Calculated properties

Compound  Symmetry  Case  Method  Remark  Result
Ge2HfO8Zr  No. 82  -4.5% strain along the [001] axis, no transverse cell relaxation  MACE-MPA-0 (machine-learned potential)  -  energy relative to the unstrained structure 23.34 meV atom⁻¹; stress along the uniaxial loading direction (positive for tension) -16.62 GPa
AlGa2N3  No. 146  under biaxial strain of +2.4% in the (0001) plane  PET-OMat-S (machine-learned potential)  -  energy relative to the unstrained structure 16.47 meV atom⁻¹; avg. in-plane stress (+ = tension) 9.190 GPa
GeO8Si3  No. 5  under biaxial strain of +2% in the (001) plane  rigid-ion Morse (force field)  -  energy relative to the unstrained structure 1.175 meV atom⁻¹; avg. in-plane stress (+ = tension) 0.548 GPa
Al2GaInO6  No. 8  +3% (100) biaxial strain, out-of-plane dimension fixed  SevenNet-l3i5 (machine-learned potential)  -  energy relative to the unstrained structure 23.00 meV atom⁻¹; avg. in-plane stress (+ = tension) 10.31 GPa
NbO6RuSr2  No. 87  -4.5% (001) biaxial strain, out-of-plane dimension fixed  SevenNet-l3i5 (machine-learned potential)  -  energy relative to the unstrained structure 63.21 meV atom⁻¹; avg. in-plane stress (+ = tension) -18.64 GPa
MoSe6Te2W3  -  atomically thin sheet, uniaxially strained in-plane by -1%, normal to a shortest lattice vector  PET-OMAD-S (machine-learned potential)  -  energy relative to the unstrained structure 1.161 meV atom⁻¹; uniaxial stress (tension positive) -1.120 N/m
BiPd  No. 194  +1.6% [1-100] uniaxial strain  CHGNet 0.3.0 (machine-learned potential)  -  energy relative to the unstrained structure 0.117 meV atom⁻¹; stress along the uniaxial loading direction (positive for tension) 0.113 GPa
Cd4S2SeTe  R3m  -2% biaxial strain in the (0001) plane  DFT (PBEsol)  -  energy relative to the unstrained structure 6.453 meV atom⁻¹; avg. in-plane stress (+ = tension) -1.743 GPa
HfO8Ti2W  No. 47  under biaxial strain of +2.4% in the (001) plane  PET-OMat-S (machine-learned potential)  -  energy relative to the unstrained structure 21.07 meV atom⁻¹; avg. in-plane stress (+ = tension) 11.51 GPa
Na3Ba3BiP2  P-6  +5.4% shear strain between [0001] and [11-20]  PET-MAD-S 1.6+D3(BJ) (machine-learned potential)  -  energy relative to the unstrained structure 7.429 meV atom⁻¹; shear stress 1.424 GPa
Cd2GeO8PbZn2  No. 25  under +4.5% shear between [100] and [010]  PET-OMAD-S (machine-learned potential)  -  energy relative to the unstrained structure 2.981 meV atom⁻¹; shear stress 1.668 GPa
Al7Mo6  No. 166  +0.8% [11-20] uniaxial strain  EAM (force field)  -  energy relative to the unstrained structure 0.621 meV atom⁻¹; stress along the uniaxial loading direction (positive for tension) 1.521 GPa
O2Si  No. 15  -3% [010] uniaxial strain  non-SCC DFTB (tight binding)  -  energy relative to the unstrained structure 1.571 meV atom⁻¹; stress along the uniaxial loading direction (positive for tension) -1.212 GPa
hexagonal GeSb2Te4  No. 166  under +1.8% shear between [11-20] and [1-100]  PET-OMAD-S (machine-learned potential)  -  energy relative to the unstrained structure 0.486 meV atom⁻¹; shear stress 0.292 GPa
Cd2TiSnO6  R3  +1% biaxial strain in the (0001) plane  PET-OMAD-S (machine-learned potential)  -  energy relative to the unstrained structure 2.309 meV atom⁻¹; avg. in-plane stress (+ = tension) 2.956 GPa
HfO4Zr  No. 14  under biaxial strain of +3% in the (001) plane  DFT (PBEsol)  doubtful  energy relative to the unstrained structure 22.30 meV atom⁻¹
CoCu4NiSn2  No. 38  -1.2% [001] uniaxial strain  SevenNet-l3i5 (machine-learned potential)  -  energy relative to the unstrained structure 0.631 meV atom⁻¹; stress along the uniaxial loading direction (positive for tension) -1.245 GPa
PbSn4Se5  I4/mmm  +2.25% uniaxial strain along [100]  vdW-DF-C09  -  energy relative to the unstrained structure 2.165 meV atom⁻¹; stress along the uniaxial loading direction (positive for tension) 1.073 GPa
sinoite (N2OSi2)  -  +2% strain along the [100] axis, no transverse cell relaxation  PET-MAD-S 1.6 (machine-learned potential)  -  energy relative to the unstrained structure 4.601 meV atom⁻¹; stress along the uniaxial loading direction (positive for tension) 6.287 GPa
Ga2InN3  No. 156  under +6.75% shear between [11-20] and [0001]  DFT (PBEsol)  -  energy relative to the unstrained structure 11.49 meV atom⁻¹; shear stress 4.274 GPa
GeNi2Si  No. 31  +2% (001) biaxial strain, out-of-plane dimension fixed  DFT (PBEsol)  doubtful  energy relative to the unstrained structure 11.61 meV atom⁻¹
galena (PbS)  No. 225  +1% (001) biaxial strain, out-of-plane dimension fixed  DFT (PBE)  -  energy relative to the unstrained structure 2.273 meV atom⁻¹; avg. in-plane stress (+ = tension) 1.329 GPa
Ge4Ir3La2Mn3  No. 10  under biaxial strain of +0.75% in the (001) plane  DFT (PBEsol)  doubtful  energy relative to the unstrained structure 1.545 meV atom⁻¹
GeSi2Sn  No. 8  +1% [100] uniaxial strain  GFN1-xTB (tight binding)  -  energy relative to the unstrained structure 0.558 meV atom⁻¹; stress along the uniaxial loading direction (positive for tension) 0.630 GPa